Si₀.₅Ge₀.₅(100)-(2×1) slab with one H adsorbed on each atom of the surface dimers, reaction Si-H* + PCl3 → Si-Cl* + PHCl2, lateral cell area: 1.22 nm²
functional: r2SCAN+rVV10
remark: this method missed its lab check on barriers; one random arrangement of the alloy; the saddle covers only part of the step
activation energy from the adsorbed state: 1.28 eV
ΔE‡ relative to the separated reactants: 0.95 eV

SiMe3F adsorbed on bare Mo(110), associative (non-dissociative) adsorption at 0.89 nm⁻²
functional: r2SCAN+rVV10
remark: at best metastable, as a reacted form is lower in r2SCAN+rVV10
net Bader charge of the adsorbate: -0.07 e
ΔWF on adsorption: -1.01 eV

TiO₂ (anatase, 8 f.u.) with Ti partially replaced by 1 Pb and 2 Ta, lowest-energy config. found, stress = 0, SG P2, ideal anatase axes, a ≤ b, single domain, const. strain, T = 0 K
functional: DFT-LDA
remark: the same calculation in r2SCAN+rVV10 missed its lab check; functionals disagree on how polar it is; one mode may be slightly unstable
smallest eigenvalue of the static dielectric tensor: 22.8
median eigenvalue of the static permittivity tensor εs: 39.8
static dielectric constant κ along the highest-permittivity principal axis: 41.5

CoSi₂ (Fm-3m, #225), fluorite-type structure, under a constant hydrostatic pressure of 4 GPa, in shear on (001) along [110], other stresses relaxed, stress and strain counted from the hydrostatic state
functional: RPBE
remark: past the first instability in r2SCAN
true shear stress at a shear strain of 12.2%: 8.59 GPa
true shear stress at a shear strain of 13.1%: 8.68 GPa
true shear stress at a shear strain of 14%: 8.77 GPa
true shear stress at a shear strain of 14.9%: 8.88 GPa
true shear stress at a shear strain of 15.8%: 9.22 GPa
true shear stress at a shear strain of 17.5%: 10.8 GPa

β-Si3N4(0001) with 6.0 NH2 and 6.0 NH per nm², reaction N-SiH2I* + NH2 → N-SiHI* + NH3 (hydrogen abstraction by a radical; following N-H* + SiH2I2 → N-SiH2I* + HI; the grafted Si is bonded to one NH of the surface), 1.50 nm² cell
functional: r2SCAN+rVV10
highest occupied orbital energy E_HOMO of the reacted slab (vacuum level at zero, any gaseous product desorbed): -4.85 eV
E_LUMO of the reacted slab vs. vacuum (any gas-phase product removed): -3.00 eV
post-step minus pre-step surface dipole moment per cell (outward positive, any released gas excluded): -0.04 e Å

F⁺ fragment ion production via e⁻ + SiF₃(NH₃) → SiF₂(NH₃) + F⁺ + 2e⁻ in the gas phase
functional: PBE0-D3(BJ)//ωB97X-D3(BJ)
remark: not checked against measurements
minimum energy thermochemically required for the reaction at 0 K: 21.70 eV

reaction CH₃NH* → CH₂NH* + H* on Ru/Si-terminated CsCl-type RuSi(110)
functional: RPBE//rev-vdW-DF2
activation energy from the adsorbed reactant: 1.14 eV

asymmetric (5 1 2)/(1 -1 -10) GB (θ = 80°) in Ru₂Al₃ with the Os₂Al₃ structure
functional: GGA-PBEsol
remark: not checked against measurements
grain boundary energy per unit area: 1.65 J/m2